Calculated properties

r²SCAN + SOC run on antiperovskite SnFe3N finished: orbital moment of Fe for a-axis magnetisation = 0.042 μ_B, orbital moment of Sn for a-axis magnetisation = -0.003 μ_B, orbital moment of N for a-axis magnetisation = 0.004 μ_B
r²SCAN+rVV10 run on K2Sn2Se5 (C2/c) finished: conduction-band effective mass = 0.50 m₀
r²SCAN+U run on SnCoMgO4 (Imma, no. 74) finished: effective hole mass parallel to a = 1.2 m₀, hole effective mass along the b axis = 2.5 m₀
r2SCAN run on Ga8Cu3Pd (Pm-3m, no. 221) finished: incompressibility = 96 GPa
r²SCAN shifted to the HSE06 gap run on Sb4O7 (P-1, no. 2) finished: static index of refraction (electronic only) = 2.16, clamped-ion dielectric permittivity ε(∞) = 4.67, RI at 589 nm = 2.24, long-wavelength refractive-index anisotropy = 0.082, 589 nm birefringence = 0.094, Abbe no. = 20
r2SCAN run on ZnPt6Rh5 (Immm, no. 71) finished: magnitude of the spin contribution to the platinum magnetic moment in the presence of SOC = 0.14 μ_B, total spin magnetization with SOC = 2.29 μB per formula unit
r²SCAN+U+rVV10 run on MnHgBr5 (P-1, no. 2) finished: formation energy = -0.69 eV per atom
r²SCAN+rVV10 run on Sc5MgSe8 (F-43m, no. 216) finished: plasma frequency ωp = 1.89 eV, root mean square (RMS) electron velocity on the Fermi surface = 2.93 ×10⁵ m/s, ρ·λ = 41.0 ×10⁻¹⁶ Ω m²
r²SCAN+rVV10 run on NdTe2 (neodymium ditelluride) (P4/nmm, no. 129) finished: L* = 59, redness (a*) = 4, CIE 1976 b* coordinate = -13, C* = 14
r2SCAN run on Ba8SrGa2 (C2/m) finished: magnetization = 0.033 T, P(EF) = -21 %
r²SCAN shifted to the HSE06 gap run on InCa2F7 (P21/c, no. 14) finished: static index of refraction (electronic only) = 1.51, clamped-ion dielectric permittivity ε(∞) = 2.29, RI at 589 nm = 1.52, long-wavelength refractive-index anisotropy = 0.005, 589 nm birefringence = 0.005, Abbe no. = 92
r2SCAN run on MnPd3Cu4 (I4/mmm) finished: distance between the nearest palladium and copper atoms = 2.60 Å, distance between the nearest manganese and copper atoms = 2.63 Å